Formula; System; Functional; Remark; Result
the gas-phase oxidative addition Ni(CO)3 + SiH2Cl2 → Ni(SiH2Cl)Cl(CO)3; -; ωB97M-V//ωB97X-D3(BJ); -; "transmission coefficient κ (Eckart tunneling, highest TS, 100 °C) 1; transmission coefficient κ (Eckart tunneling, highest TS, 200 °C) 1; transmission coefficient κ (Eckart tunneling, highest TS, 300 °C) 1; transmission coefficient κ (Eckart tunneling, highest TS, 400 °C) 1"
gas-phase protolysis IrCp(CO)2 + HCOOH → Ir(HCOO)(CO)2 + CpH; -; ωB97M-V//ωB97X-D3(BJ); -; "transmission coefficient κ (Eckart tunneling, highest TS, 100 °C) 4.9; transmission coefficient κ (Eckart tunneling, highest TS, 200 °C) 2.6; transmission coefficient κ (Eckart tunneling, highest TS, 300 °C) 1.9; transmission coefficient κ (Eckart tunneling, highest TS, 400 °C) 1.6"
gas-phase reaction HfCp2Cl2 + SiH3NHSiH3 → Hf(N(SiH3)2)Cp2Cl + HCl; "second reactant: a molecular model of an imide bridge; surface modeled: silicon nitride"; ωB97M-V//ωB97X-D3(BJ); -; "transmission coefficient κ (Eckart tunneling, highest TS, 100 °C) 1; transmission coefficient κ (Eckart tunneling, highest TS, 200 °C) 1; transmission coefficient κ (Eckart tunneling, highest TS, 300 °C) 1; transmission coefficient κ (Eckart tunneling, highest TS, 400 °C) 1"
gas-phase conversion of GeH4 to GeH3Cl via protonolysis by HCl with release of H2; -; ωB97M-V//ωB97X-D3(BJ); -; "transmission coefficient κ (Eckart tunneling, highest TS, 100 °C) 2; transmission coefficient κ (Eckart tunneling, highest TS, 200 °C) 1.5; transmission coefficient κ (Eckart tunneling, highest TS, 300 °C) 1.3; transmission coefficient κ (Eckart tunneling, highest TS, 400 °C) 1.2"
gas-phase reaction HN(CH3)2 + Si(NH2)4 → NH3 + Si(NH2)3(N(CH3)2); "second reactant: a molecular model of an amino group; surface modeled: silicon nitride"; ωB97M-V//ωB97X-D3(BJ); -; "transmission coefficient κ (Eckart tunneling, highest TS, 100 °C) 3.5; transmission coefficient κ (Eckart tunneling, highest TS, 200 °C) 2.1; transmission coefficient κ (Eckart tunneling, highest TS, 300 °C) 1.6; transmission coefficient κ (Eckart tunneling, highest TS, 400 °C) 1.4"
the gas-phase reaction SiCl(CH3)3 + cyclo[NHSiH2NHSiH2] → Si(CH3)3(NHSiH2NHSiH2Cl); "second reactant: a molecular model of a silazane ring of two Si; surface modeled: silicon nitride"; ωB97M-V//ωB97X-D3(BJ); -; "transmission coefficient κ (Eckart tunneling, highest TS, 100 °C) 1; transmission coefficient κ (Eckart tunneling, highest TS, 200 °C) 1; transmission coefficient κ (Eckart tunneling, highest TS, 300 °C) 1; transmission coefficient κ (Eckart tunneling, highest TS, 400 °C) 1"
gas-phase conversion of TiI4 to Ti(SiHCl2)I3 via silylation by SiH2Cl2 with release of HI; -; ωB97M-V//ωB97X-D3(BJ); -; "transmission coefficient κ (Eckart tunneling, highest TS, 100 °C) 1.1; transmission coefficient κ (Eckart tunneling, highest TS, 200 °C) 1.1; transmission coefficient κ (Eckart tunneling, highest TS, 300 °C) 1.1; transmission coefficient κ (Eckart tunneling, highest TS, 400 °C) 1"
the gas-phase protolysis Mo(CH2CHCH2)Cp(CO)2 + N2H4 → Mo(NH2NH)Cp(CO)2 + CH3CHCH2; -; ωB97M-V//ωB97X-D3(BJ); -; "transmission coefficient κ (Eckart tunneling, highest TS, 100 °C) 1.8; transmission coefficient κ (Eckart tunneling, highest TS, 200 °C) 1.4; transmission coefficient κ (Eckart tunneling, highest TS, 300 °C) 1.3; transmission coefficient κ (Eckart tunneling, highest TS, 400 °C) 1.2"
the gas-phase oxidative addition NbCp(CO)3 + SiH4 → NbH(SiH3)Cp(CO)3; -; ωB97M-V//ωB97X-D3(BJ); -; "transmission coefficient κ (Eckart tunneling, highest TS, 100 °C) 1; transmission coefficient κ (Eckart tunneling, highest TS, 200 °C) 1; transmission coefficient κ (Eckart tunneling, highest TS, 300 °C) 1; transmission coefficient κ (Eckart tunneling, highest TS, 400 °C) 1"
gas-phase reaction MoO2Br2 + SiH(NH2)3 → MoH(O)(OSi(NH2)3)Br2; "second reactant: a molecular model of a hydride on nitride; surface modeled: silicon nitride"; ωB97M-V//ωB97X-D3(BJ) (ωB97X-V for some structures); another of the model's groups binds in the highest saddle, which may lie too low; "transmission coefficient κ (Eckart tunneling, highest TS, 100 °C) 1; transmission coefficient κ (Eckart tunneling, highest TS, 200 °C) 1; transmission coefficient κ (Eckart tunneling, highest TS, 300 °C) 1; transmission coefficient κ (Eckart tunneling, highest TS, 400 °C) 1"
gas-phase conversion of RhCl(PF3)2 to Rh(SiH3)(PF3)2 via silylation by Si2H6 with release of SiH3Cl; -; ωB97M-V//ωB97X-D3(BJ); -; "transmission coefficient κ (Eckart tunneling, highest TS, 100 °C) 1; transmission coefficient κ (Eckart tunneling, highest TS, 200 °C) 1; transmission coefficient κ (Eckart tunneling, highest TS, 300 °C) 1; transmission coefficient κ (Eckart tunneling, highest TS, 400 °C) 1"
the gas-phase reaction CoCp2 + Si(NH2)4 → Co(NHSi(NH2)3)Cp + CpH; "second reactant: a molecular model of an amino group; surface modeled: silicon nitride"; ωB97M-V//ωB97X-D3(BJ); another of the model's groups binds in the highest saddle, which may lie too low; "Eckart tunneling factor at the highest transition state (100 °C, quartet path) 2.1; Eckart tunneling factor at the highest transition state (200 °C, quartet path) 1.6; Eckart tunneling factor at the highest transition state (300 °C, quartet path) 1.4; Eckart tunneling factor at the highest transition state (400 °C, quartet path) 1.3"
the gas-phase oxidative addition Ni(CO)3 + H2 → NiH2(CO)3; -; ωB97M-V//ωB97X-D3(BJ); -; "transmission coefficient κ (Eckart tunneling, highest TS, 100 °C) 1.3; transmission coefficient κ (Eckart tunneling, highest TS, 200 °C) 1.2; transmission coefficient κ (Eckart tunneling, highest TS, 300 °C) 1.1; transmission coefficient κ (Eckart tunneling, highest TS, 400 °C) 1.1"
the gas-phase ligand exchange Rh(CH2CHCH2)3 + SiH(CH3)3 → RhH(CH2CHCH2)2 + Si(CH2CHCH2)(CH3)3; -; ωB97M-V//ωB97X-D3(BJ); -; "transmission coefficient κ (Eckart tunneling, highest TS, 100 °C) 1; transmission coefficient κ (Eckart tunneling, highest TS, 200 °C) 1; transmission coefficient κ (Eckart tunneling, highest TS, 300 °C) 1; transmission coefficient κ (Eckart tunneling, highest TS, 400 °C) 1"
gas-phase reaction HfCpCl3 + SiH3OH → Hf(OSiH3)Cl3 + CpH; "second reactant: a molecular model of a lone silanol, in its smallest model; surface modeled: silica"; ωB97M-V//ωB97X-D3(BJ); -; "transmission coefficient κ (Eckart tunneling, highest TS, 100 °C) 2.7; transmission coefficient κ (Eckart tunneling, highest TS, 200 °C) 1.8; transmission coefficient κ (Eckart tunneling, highest TS, 300 °C) 1.5; transmission coefficient κ (Eckart tunneling, highest TS, 400 °C) 1.3"
gas-phase ligand-exchange reaction Ir(CH2CHCH2)(CO)3 + Si2H6 → IrH(CO)3 + CH2CHCH2SiH2SiH3; -; ωB97M-V//ωB97X-D3(BJ); -; "transmission coefficient κ (Eckart tunneling, highest TS, 100 °C) 1.1; transmission coefficient κ (Eckart tunneling, highest TS, 200 °C) 1; transmission coefficient κ (Eckart tunneling, highest TS, 300 °C) 1; transmission coefficient κ (Eckart tunneling, highest TS, 400 °C) 1"